Computed values

rev-vdW-DF2//r²SCAN+rVV10 run on H-capped 4H-SiC(000-1), reaction SiH3(g) + H* → SiH4(g) (abstraction by a radical) at a surface C atom, calculated in a cell of 0.98 square nanometers (remark: r2SCAN+rVV10 missed its lab check on barriers) finished: Ea (from the adsorbed state) = 0.48 eV, transition state energy ETS referenced to the non-interacting reactants = 0.29 eV, reverse energy barrier from the product state before desorption = 0.05 eV, effective barrier with desorption included (largest climb from any state to a later one along the reaction path) = 0.61 eV
r²SCAN+rVV10 run on wurtzite GaN with Sc on 16.7% of the cation sites, with the dopants filling adjacent basal planes in turn, stress-free, Ga40Sc8N48 cell finished: effective coordination number of gallium = 4.0, average bond distance of Ga to its bonded neighbors = 1.956 Å, effective coordination number of scandium = 4.0, average bond distance of Sc to its bonded neighbors = 2.044 Å, effective coordination number of nitrogen = 4.0, average bond distance of N to its bonded neighbors = 1.968 Å
DFT (LDA) run on Y,Ga-codoped m-ZrO2 (P21/c), 6.25% Y and 6.25% Ga per cation site, compensating V_O on 3.12% of O sites, zero external stress, random alloy modelled by one Zr28Y2Ga2O62 SQS finished: ⟨ε^S⟩, static relative permittivity = 19.1, smallest principal component of the clamped static dielectric tensor = 16.5, ε2^S (static, ε1^S ≤ ε2^S ≤ ε3^S, principal values) = 19.6, highest principal static relative permittivity at constant strain = 21.2
RPBE//rev-vdW-DF2 run on adsorbed BC on Al/Rh-terminated RhAl(110) (remark: the same calculation in rev-vdW-DF2 missed its lab check) finished: formation energy E_f with respect to gaseous BH3, CH4 and H2 = 2.13 eV
optB88-vdW//rev-vdW-DF2 run on AlH(CH3)2Br adsorbed on the (110) facet of Al3Ta with Al as the terminating layer (remark: the same calculation in rev-vdW-DF2 missed its lab check) finished: formation energy relative to Al(s), HBr(g), CH4(g) and H2(g) = -1.72 eV
r²SCAN+rVV10 run on otherwise bare In2O3(111) slab in the bixbyite structure carrying 5.1 adsorbed HCl per nm², reaction HCl(g) → HCl(surface, split or whole), simulation cell with a 1.78 nm² cross-section parallel to the surface (remark: not checked against measurements; a rebuilt layer, which a real surface needn't reach) finished: mean differential reaction energy over the range from zero to this coverage = -1.85 eV, average reaction energy from 3.4 per nm² to this coverage = -1.35 eV
r²SCAN+rVV10 run on β-Si3N4(0001) with 6.0 F and 6.0 NH per nm², after replacing 0.7 N per nm² by 3 F each, 1.50 nm² cell (remark: a rebuilt layer, which a real surface needn't reach) finished: E_VBM − E_vac for the upper half of the slab = -6.47 eV, LUMO level of the upper half of the slab relative to vacuum = -1.15 eV
CCSD(T)//ωB97X-D3(BJ) run on C2H4 + F⁺ + 2e⁻ channel in the electron ionization of gas-phase CH2FCH2, parent molecule: 2-fluoroethyl radical (remark: not checked against measurements) finished: 0 K thermochemical limit for the reaction = 19.25 eV
ωB97X-D3(BJ) run on reactant complex of the gas-phase reaction Al(CH3CH(CH3)O)(CH3)2 + Si(OCH3)(OSiH3)3 → Al(OSi(OSiH3)3)(CH3CH(CH3)O)(CH3) + C2H6, singlet; second reactant: a molecular model of a methoxy group; surface modeled: silica finished: carbon–carbon distance for the bond formed by the reaction = 3.43 Å, MBO(C–C) for the bond made in the reaction = 0.00
DFT (r2SCAN) run on additional C atom in a-Ti42Si8N50, in one cell, at the most stable site, with nearby atoms Si 1.88, Ti 2.09, Ti 2.18, Ti 2.23, Ti 2.30, Ti 2.30 Å away, without zero-point energy (remark: not checked against measurements; a learned potential made the glass) finished: solution energy at the most stable site (per atom, from diamond) = -0.28 eV
PBE0-D3(BJ)//ωB97X-D3(BJ) run on gaseous WHF3, name: trifluorohydridotungsten (remark: the singlet is spin-contaminated, so the true gap is probably about twice this) finished: electronic energy difference (singlet minus triplet) = 0.39 eV
scalar-relativistic r²SCAN run on isolated neutral C–Ca atom pair, spin-polarized (unrestricted), lowest state found finished: number of spin-up minus spin-down electrons with the atoms 1.2 Å apart = 0.00, number of spin-up minus spin-down electrons with the atoms 1.3 Å apart = 0.00, number of spin-up minus spin-down electrons with the atoms 1.4 Å apart = 0.00, number of spin-up minus spin-down electrons with the atoms 1.5 Å apart = 0.00, number of spin-up minus spin-down electrons with the atoms 1.6 Å apart = 0.00, number of spin-up minus spin-down electrons with the atoms 1.8 Å apart = 2
DFT-PBEsol run on Si2W, (3 3 -2) surface, C11b structure, unreconstructed, vicinal to (110), second lowest-energy edge termination in PBEsol at midway chemical potentials, whose least coordinated atom is Si with 5 neighbours, stoichiometric (remark: not checked against measurements) finished: WF = 4.53 eV
RPA@PBEsol//r²SCAN+rVV10 run on HfCl4 on α-quartz SiO2(0001) with 9.7 geminal silanols per nm², 0.70 intact molecules per nm² (remark: not checked against measurements) finished: E_ads (negative for stable adsorption) = -0.97 eV
rev-vdW-DF2//r²SCAN+rVV10 run on Si(111) with every top Si atom bearing a single H, etch step (*Si)SiBr3 + HF(g) + H2O(g) → *SiH + H2O(g) + SiBr3F(g) (HF breaking the last Si-Si back bond, with H2O as the proton's relay), simulation cell with a 1.15 nm² cross-section parallel to the surface (remark: r2SCAN+rVV10 missed its lab check on barriers; a higher saddle may lie on the way; the saddle covers only a later part of the step; the saddle covers only part of the step) finished: transition-state energy relative to the adsorbed products = 2.37 eV
HSE06 on r²SCAN geometries run on amorphous InGaZnO4 cooled from the melt at 270 K/ps, O atom (bonded to 1 In and 2 Ga at 1.83 to 2.38 Å), pristine, quenched model 6 (remark: such values missed their lab check; a learned potential made the glass) finished: ¹⁷O C_Q = 6.01 MHz
r²SCAN on r²SCAN+rVV10 geometries run on a free-standing (110) film of 7 cation layers cut from cubic (fluorite, Fm-3m) CeO2, bare (remark: not checked against measurements) finished: surface energy γ (mean of both faces) = 1.22 J/m², energy relative to the bulk cubic (fluorite, Fm-3m) phase = 453.8 meV per cation, abs(E_vac(top face) − E_vac(bottom face)) = 0.00 eV
r²SCAN + Boltzmann transport with a constant mean free path run on orthorhombic BaCd2Pt in Cmcm, relaxed using the r2SCAN functional, a the shortest axis and b the longest (remark: not checked against measurements) finished: orbital MR (B ⊥ I, Bλ = 100 T nm, three-axis average) = 3.1 %, orbital MR (B ⊥ I, Bλ = 1000 T nm, three-axis average) = 72 %, orbital Δρ∥/ρ0 averaged over three axes at Bℓ = 100 T·nm = 1.5 %, orbital Δρ∥/ρ0 averaged over three axes at Bℓ = 1000 T·nm = 24 %
BEEF-vdW on rev-vdW-DF2 geometries run on clean alpha-Al2O3 (0001), ordered monolayer of the thiol C6H5F9S (R-SH → RS* + H*, R = 1H,1H,2H,2H-perfluorohexyl, H* on a surface anion) (remark: this kind of calculation missed its lab check) finished: surface coverage that minimizes the energy per molecule (out of 2.04, 2.56 and 3.41) = 2.04 molecules/nm²
DD-r²SCAN run on monoclinic HfO2, H–Mg complex (H_i–Mg_Hf), lowest formation energy configuration for each q (remark: the pair may not be bound; not checked against measurements) finished: Ω_rel for q = -3 with EF at the valence-band maximum = 9.3 Å^3, ΔV_rel (q = -3, EF = EC) = 5.6 Å^3, change in formation energy per unit tensile biaxial strain in the (001) plane for charge state -3 with the Fermi level at the valence band maximum = -146 meV/%, linear coefficient of E_f(ε) for uniaxial stress in the [100] direction, ε > 0 in tension, charge state -3, εF at the VBM = -206 meV/%
RPBE run on Ru self-diffusion along the Σ7 (21-30)[0001] symmetric tilt grain boundary in hcp Ru (remark: the same calculation in r2SCAN missed its lab check; may depend on the cell's width) finished: activation energy difference relative to bulk diffusion, along the easiest direction = -2.92 eV
scalar-relativistic ωB97M-V run on an isolated pair of neutral Pd and Pb atoms, lowest electronic state found, relative to the separate atoms (remark: not checked against measurements; lacks spin-orbit coupling, which matters here) finished: two-body interaction energy at 1.2 Å separation = 135.2 eV, two-body interaction energy at 1.3 Å separation = 88.06 eV, two-body interaction energy at 1.4 Å separation = 56.90 eV, two-body interaction energy at 1.5 Å separation = 36.41 eV, two-body interaction energy at 1.6 Å separation = 22.79 eV, two-body interaction energy at 1.8 Å separation = 7.775 eV
binary-encounter-Bethe (BEB) theory on Hartree-Fock orbitals with an ωB97M-V threshold run on gaseous GeMeI, name: iodo(methyl)germanium (remark: not checked against measurements) finished: total electron-impact ionization cross section at 10 eV = 0.349 Å², total electron-impact ionization cross section at 12 eV = 1.68 Å², total electron-impact ionization cross section at 15 eV = 3.77 Å², total electron-impact ionization cross section at 20 eV = 6.76 Å², total electron-impact ionization cross section at 30 eV = 10.2 Å², total electron-impact ionization cross section at 50 eV = 12.2 Å²
HSE06-D3(BJ)//r²SCAN+rVV10 run on Si0.5Ge0.5(100)-(2×1), with one F on each dimer atom, etch step (*Si)GeF3 + *Si-F → *Si + *Si + GeF4(g) (GeF4 leaving, with a neighbour's F; once the site has reacted with 2 F2), at a site where one Ge atom starts bonded to F at 1.70, F at 1.74, F at 1.75, Si at 2.38 Å, 1.22 nm² cell (remark: r2SCAN+rVV10 missed its lab check on desorption; one random arrangement of the alloy; other bonds change too) finished: reaction energy to the separated products = 2.42 eV, E_des of the gaseous product = 0.46 eV
TASK run on oxygen vacancy after addition of 2 H in the near-interface region of Al2O3 (amorphous) on In2O3(001) (bixbyite), at a depth of 0.1 Å in amorphous Al2O3 from interface 1 (remark: one site in one model; a metastable level in HSE06; the same calculation in HSE06 missed its lab check) finished: EV-referenced ε(+1/0) of bixbyite In2O3 = 0.36 eV
ωB97M-V//ωB97X-D3(BJ) run on gaseous Ge(tBu)Cl2, name: (tert-butyl)dichlorogermanium (remark: not checked against measurements) finished: electron affinity (adiabatic) = 2.88 eV
r²SCAN ΔSCF run on amorphous In-Ga-Zn-O (In:Ga:Zn = 2:2:1), O atom (of a hydroxyl; neighbours Ga at 1.86 Å (which has 4 O), In at 2.31 Å (6 O), Zn at 2.39 Å (5 O); H at 0.973 Å; 0.97 Å from the defect) at interstitial H (charge +1; as a hydroxyl; nearest metals Ga at 2.4 Å, In at 2.5 Å, Zn at 2.8 Å, Ga at 2.9 Å and In at 3.4 Å) (remark: a learned potential made the glass; without the cell's charged background, about 0.2 eV higher per unit of positive charge) finished: O 1s XPS binding energy shift vs. the mean over O atoms in the defect-free film = 1.87 eV
DFT (r2SCAN) run on hexagonal PbS2Ta in P63/mmc, relaxed using the r2SCAN functional finished: ballistic conductance per unit area across the (0001) plane = 0.150 ×10¹⁵ S/m², ballistic conductance per unit area across the (10-10) plane = 0.400 ×10¹⁵ S/m², ballistic conductance per unit area across the (11-20) plane = 0.381 ×10¹⁵ S/m², ballistic conductance per unit area across the (10-11) plane = 0.403 ×10¹⁵ S/m²
optB88-vdW//rev-vdW-DF2 run on elementary step CHCCH* → CHCC* + H* on the N-terminated (10-11) surface of ε-phase TaN (remark: not checked against measurements) finished: energy of reaction with all species adsorbed separately = -0.32 eV
r²SCAN+rVV10 run on H2 adsorbed on Mo(110), with half a layer of O in threefold hollows (2×1), coverage 0.89 per nm², intact finished: d_min(H_ads-Mo_surf) = 1.91 Å, largest change in H-H bond length on adsorption = 0.112 Å
ωB97M-V//ωB97X-D3(BJ) run on gaseous Ir(CO)⁻, singlet, anion of: carbonyliridium finished: Eel(S = 1) − Eel(S = 0) = 0.35 eV
DFT (r2SCAN) run on amorphous In-Ga-Zn-O (In:Ga:Zn = 1:3:2), 12 O atoms (those within 4 Å of the defect) at an O vacancy holding one H (charge -1; as H on metal; the missing O was bonded to 1 In, 1 Ga and 1 Zn; nearest metals Zn at 1.8 Å, In at 2.3 Å, Ga at 2.8 Å, Zn at 3.2 Å and Ga at 3.5 Å) (remark: not checked against measurements; a learned potential made the glass; metals trap two of the electrons, and in HSE06 such forms are almost never as stable as charge +1; includes a lasting rearrangement of the glass; without the cell's charged background, about 0.2 eV higher per unit of positive charge) finished: mean initial-state O 1s core-level shift (CLS) in binding energy vs. the same atoms without the defect = -0.04 eV